When Zn₂MgCaSe₄ (Pm, monoclinic) is calculated with GGA-PBEsol, the energy relative to the Amm2 ordering is -19.09 meV atom⁻¹.

When Sc₂GaN₃ (Cmcm, orthorhombic) (Cmcm order with 44% unlike pairs) is calculated with HSE (remark: doubtful: it includes the strain energy of another functional's geometry), the energy relative to the Amm2 ordering is -26.77 meV atom⁻¹.